Simulation summary

PBEsol gives the (101) face of ScCoPd₂ in P4/mmm, No. 123 a surface formation energy of 2.0 J/m2.
r²SCAN predicts that the (110) surface of WMn2B4 in Immm has an E_vac − E_F of 4.7 eV.
r²SCAN+rVV10 predicts that Fe₂VS₄ in C2, No. 5 has a magnetic moment per atom of 0.0 μB per atom.
r²SCAN predicts that MnFe₆Si in Cmmm, No. 65 has a bulk modulus B of 162 GPa.
r²SCAN+rVV10 predicts that NiAs₂S₄ in P1̄, No. 2 has an average volume per atom of 22 Å³ per atom.
r²SCAN gives Ti3Mn2H2 in I4/mmm a shear modulus of 60 GPa and an E of 141 GPa.
r²SCAN+rVV10 gives alpha-tin monoxide in P4/nmm, No. 129 a calculated density of 6.52 g/cc, an energy relative to competing phases of 39 meV per atom, a cohesive energy of 4.58 eV/atom and a D(E_F) of 0.02 per eV per atom. In the lab, SnO (P4/nmm) shows a density of 6.53 g/cm³ (specific gravity) and a cohesive energy of 4.3188 eV per atom (tetragonal, 0 K).
r²SCAN gives Li₃O in P4/nmm, No. 129 a magnetic moment per atom of 0.0 μB per atom.
r²SCAN predicts that Sr₄ON₂ in Pnma, No. 62 has a formation energy per atom of -1.2 eV/atom.
r²SCAN+U+rVV10 gives Pb₂TiO₃ in P4mm, No. 99 a magnetic moment per atom of 0.0 μB per atom.
r²SCAN+rVV10 gives Y₂GeTe₄ in C222, No. 21 a calculated density of 5.51 g/cc, an energy relative to competing phases of 27 meV per atom and a cohesive energy of 4.45 eV/atom.
r²SCAN predicts that Al₂TaO₅ in R3̄m, No. 166 has a formation energy per atom of -2.8 eV/atom.
r²SCAN predicts that the (110) surface of Gd2Mo3O12 in Pba2 (remark: perhaps lowered by a distortion) has a surface formation energy of 0.6 J/m2.
PBEsol gives Be2As2O7 in Cmmm a formation energy per atom of -1.7 eV/atom.
r²SCAN+rVV10 gives BiGaZrO₅ in P2₁/c, No. 14 a formation energy per atom of -2.5 eV/atom.
r²SCAN gives Mn₃ReO₈ in P3̄m1, No. 164 a calculated density of 6.41 g/cc.